Simulation summary

1. amorphous InGaZnO_x (In/Ga/Zn molar ratio 2/1/1), In atom (bonded to 5 O; 3.54 Å from the defect) at an O vacancy holding two H (charge 0; as two H on metals; the missing O was bonded to 4 In; nearest metals In at 1.9 Å, In at 2.4 Å, In at 2.6 Å, In at 3.5 Å and In at 3.6 Å): r²SCAN (remark: not checked against measurements; a learned potential made the glass; includes a lasting rearrangement of the glass; with the core hole its sign may differ) initial-state In 1s binding-energy shift (relative to its element's mean in the defect-free film) 0.45 eV, initial-state In 1s binding-energy shift (relative to the same atom without the defect) 0.18 eV
2. amorphous InGaZnO4 with a low mass density of 4.75 g cm⁻³, In atom (bonded to 6 O; 2.97 Å from the defect) at interstitial H (charge +1; as a hydroxyl; nearest metals Zn at 2.4 Å, Ga at 2.5 Å, Ga at 2.6 Å, In at 2.8 Å and In at 3.0 Å): r²SCAN (remark: not checked against measurements; a learned potential made the glass; includes a lasting rearrangement of the glass; without the cell's charged background, about 0.2 eV higher per unit of positive charge; with the core hole its sign may differ) initial-state In 1s binding-energy shift (relative to its element's mean in the defect-free film) 0.26 eV, initial-state In 1s binding-energy shift (relative to the same atom without the defect) 0.65 eV
3. amorphous In-Ga-Zn oxide (In:Ga:Zn = 10:1:1), In atom (bonded to 6 O; 3.22 Å from the defect) at interstitial H (charge -1; as a hydroxyl; nearest metals In at 2.6 Å, Ga at 2.6 Å, Ga at 2.8 Å, In at 2.8 Å and In at 3.1 Å): r²SCAN (remark: not checked against measurements; a learned potential made the glass; it may ionize in a larger cell; metals trap two of the electrons, and in HSE06 such forms are almost never as stable as charge +1; includes a lasting rearrangement of the glass; without the cell's charged background, about 0.2 eV higher per unit of positive charge; with the core hole its sign may differ) initial-state In 1s binding-energy shift (relative to its element's mean in the defect-free film) 0.08 eV, initial-state In 1s binding-energy shift (relative to the same atom without the defect) 0.13 eV
4. amorphous InGaZnO_x (In/Ga/Zn molar ratio 1/1/2), In atom (bonded to 6 O; 3.70 Å from the defect) at interstitial H (charge -1; as H on metal; nearest metals Zn at 1.7 Å, Zn at 1.8 Å, Ga at 2.2 Å, Zn at 2.9 Å and Zn at 3.1 Å): r²SCAN (remark: not checked against measurements; a learned potential made the glass; usually not the lowest form at this charge; includes a lasting rearrangement of the glass; without the cell's charged background, about 0.2 eV higher per unit of positive charge; with the core hole its sign may differ) initial-state In 1s binding-energy shift (relative to its element's mean in the defect-free film) -0.15 eV, initial-state In 1s binding-energy shift (relative to the same atom without the defect) -0.04 eV
5. amorphous In-Zn oxide (In:Zn = 1:1), In atom (bonded to 4 O and 1 H; to 4 O without the defect; 2.31 Å from the defect) at interstitial H (charge -1; as H on metal; nearest metals Zn at 1.6 Å, In at 2.1 Å, In at 2.3 Å, Zn at 2.6 Å and Zn at 3.1 Å): r²SCAN (remark: not checked against measurements; a learned potential made the glass; usually not the lowest form at this charge; includes a lasting rearrangement of the glass; without the cell's charged background, about 0.2 eV higher per unit of positive charge; with the core hole its sign may differ) initial-state In 1s binding-energy shift (relative to its element's mean in the defect-free film) 0.10 eV, initial-state In 1s binding-energy shift (relative to the same atom without the defect) 0.04 eV
6. amorphous InGaZnO_x (In/Ga/Zn molar ratio 5/1/3), In atom (bonded to 5 O and 1 H; to 6 O without the defect; 2.24 Å from the defect) at an O vacancy holding two H (charge +2; as one H on metal and a hydroxyl; the missing O was bonded to 3 In and 1 Ga; nearest metals Ga at 1.8 Å, In at 2.3 Å, In at 2.3 Å, In at 2.3 Å and In at 3.5 Å): r²SCAN (remark: not checked against measurements; a learned potential made the glass; without the cell's charged background, about 0.2 eV higher per unit of positive charge; with the core hole its sign may differ) initial-state In 1s binding-energy shift (relative to its element's mean in the defect-free film) 0.54 eV, initial-state In 1s binding-energy shift (relative to the same atom without the defect) 0.60 eV
7. amorphous InGaZnO_x (In/Ga/Zn molar ratio 1/3/6), In atom (neighbours O at 2.05, 2.13, 2.13, 2.17 and 2.19 Å; nearest metal Zn at 2.91 Å), quenched sample no. 1, free of defects: r²SCAN (remark: not checked against measurements; a learned potential made the glass) initial-state In 1s binding-energy shift (relative to its element's mean in the defect-free film) -0.09 eV
8. amorphous indium gallium oxide with an atomic In:Ga ratio of 1:1, In atom (bonded to 6 O; 3.23 Å from the defect) at an O vacancy holding one H (charge +1; as H on metal; the missing O was bonded to 1 In and 2 Ga; nearest metals Ga at 1.8 Å, In at 2.0 Å, Ga at 2.7 Å, Ga at 3.0 Å and In at 3.2 Å): r²SCAN (remark: not checked against measurements; a learned potential made the glass; without the cell's charged background, about 0.2 eV higher per unit of positive charge; with the core hole its sign may differ) initial-state In 1s binding-energy shift (relative to its element's mean in the defect-free film) -0.10 eV, initial-state In 1s binding-energy shift (relative to the same atom without the defect) -0.01 eV
9. a-In2O3, In atom (bonded to 5 O; 3.75 Å from the defect) at interstitial H (charge -1; as a hydroxyl; nearest metals In at 2.7 Å, In at 2.9 Å, In at 2.9 Å, In at 3.0 Å and In at 3.2 Å): r²SCAN (remark: not checked against measurements; a learned potential made the glass; the structure isn't a minimum in HSE06; it may ionize in a larger cell; metals trap two of the electrons, and in HSE06 such forms are almost never as stable as charge +1; includes a lasting rearrangement of the glass; without the cell's charged background, about 0.2 eV higher per unit of positive charge; with the core hole its sign may differ) initial-state In 1s binding-energy shift (relative to its element's mean in the defect-free film) 0.12 eV, initial-state In 1s binding-energy shift (relative to the same atom without the defect) 0.20 eV
10. amorphous indium zinc oxide with an atomic In:Zn ratio of 1:5, In atom (bonded to 5 O; 3.76 Å from the defect) at an O vacancy holding one H (charge -1; as H on metal; the missing O was bonded to 4 Zn; nearest metals Zn at 1.8 Å, Zn at 1.9 Å, Zn at 2.4 Å, Zn at 2.6 Å and Zn at 3.2 Å): r²SCAN (remark: not checked against measurements; a learned potential made the glass; it may ionize in a larger cell; metals trap two of the electrons, and in HSE06 such forms are almost never as stable as charge +1; without the cell's charged background, about 0.2 eV higher per unit of positive charge; with the core hole its sign may differ) initial-state In 1s binding-energy shift (relative to its element's mean in the defect-free film) -0.44 eV, initial-state In 1s binding-energy shift (relative to the same atom without the defect) 0.13 eV
11. amorphous In-Ga-Zn oxide (In:Ga:Zn = 3:1:1), In atom (neighbours O at 2.10, 2.14, 2.20 and 2.28 Å; H at 1.81 Å; nearest metal Zn at 2.92 Å; 1.81 Å from the defect) at interstitial H (charge -1; as H on metal; nearest metals In at 1.8 Å, Ga at 1.9 Å, In at 2.8 Å, In at 3.0 Å and In at 3.2 Å): r²SCAN (remark: not checked against measurements; a learned potential made the glass; usually not the lowest form at this charge; without the cell's charged background, about 0.2 eV higher per unit of positive charge; with the core hole its sign may differ) initial-state In 1s binding-energy shift (relative to its element's mean in the defect-free film) 0.01 eV, initial-state In 1s binding-energy shift (relative to the same atom without the defect) -0.17 eV
12. amorphous InGaZnO_x (In/Ga/Zn molar ratio 4/2/3), In atom (with a share of the trapped electrons; neighbours O at 2.16, 2.18, 2.24, 2.25 and 2.28 Å; nearest metal In at 2.80 Å; 4.8 Å from the defect) at interstitial H (charge -1; as a hydroxyl; nearest metals In at 2.6 Å, In at 2.7 Å, In at 2.8 Å, In at 2.8 Å and Zn at 3.1 Å): r²SCAN (remark: not checked against measurements; a learned potential made the glass; it may ionize in a larger cell; metals trap two of the electrons, and in HSE06 such forms are almost never as stable as charge +1; includes a lasting rearrangement of the glass; without the cell's charged background, about 0.2 eV higher per unit of positive charge; with the core hole its sign may differ) initial-state In 1s binding-energy shift (relative to its element's mean in the defect-free film) 0.15 eV, initial-state In 1s binding-energy shift (relative to the same atom without the defect) 0.06 eV
13. amorphous InGaZnO_x (In/Ga/Zn molar ratio 4/1/1), In atom (bonded to 5 O and 1 H; to 5 O without the defect; 2.11 Å from the defect) at an O vacancy holding two H (charge +2; as one H on metal and a hydroxyl; the missing O was bonded to 3 In and 1 Zn; nearest metals Zn at 1.9 Å, In at 2.1 Å, In at 2.2 Å, In at 2.4 Å and In at 3.6 Å): r²SCAN (remark: not checked against measurements; a learned potential made the glass; without the cell's charged background, about 0.2 eV higher per unit of positive charge; with the core hole its sign may differ) initial-state In 1s binding-energy shift (relative to its element's mean in the defect-free film) 0.55 eV, initial-state In 1s binding-energy shift (relative to the same atom without the defect) 0.35 eV
14. amorphous In-Ga-Zn oxide (In:Ga:Zn = 1:1:4), In atom (neighbours O at 2.12, 2.13, 2.14, 2.22 and 2.37 Å; nearest metal Zn at 3.27 Å), defect-free, quenched sample 3: r²SCAN (remark: not checked against measurements; a learned potential made the glass) initial-state In 1s binding-energy shift (relative to its element's mean in the defect-free film) 0.35 eV
15. amorphous In-Zn oxide (In:Zn = 1:3), In atom (bonded to 6 O; 2.72 Å from the defect) at interstitial H (charge -1; as a hydroxyl; nearest metals Zn at 2.3 Å, Zn at 2.5 Å, Zn at 2.6 Å, In at 2.7 Å and Zn at 3.0 Å): r²SCAN (remark: not checked against measurements; a learned potential made the glass; it may ionize in a larger cell; metals trap two of the electrons, and in HSE06 such forms are almost never as stable as charge +1; without the cell's charged background, about 0.2 eV higher per unit of positive charge; with the core hole its sign may differ) initial-state In 1s binding-energy shift (relative to its element's mean in the defect-free film) -0.10 eV, initial-state In 1s binding-energy shift (relative to the same atom without the defect) 0.03 eV
16. amorphous indium gallium oxide with an atomic In:Ga ratio of 1:2, In atom (neighbours O at 2.13, 2.13, 2.20, 2.23 and 2.34 Å; H at 1.84 Å; nearest metal Ga at 3.03 Å; 1.84 Å from the defect) at interstitial H (charge -1; as H on metal; nearest metals In at 1.8 Å, Ga at 2.1 Å, Ga at 3.1 Å, Ga at 3.4 Å and Ga at 3.7 Å): r²SCAN (remark: not checked against measurements; a learned potential made the glass; usually not the lowest form at this charge; without the cell's charged background, about 0.2 eV higher per unit of positive charge; with the core hole its sign may differ) initial-state In 1s binding-energy shift (relative to its element's mean in the defect-free film) -0.61 eV, initial-state In 1s binding-energy shift (relative to the same atom without the defect) -0.47 eV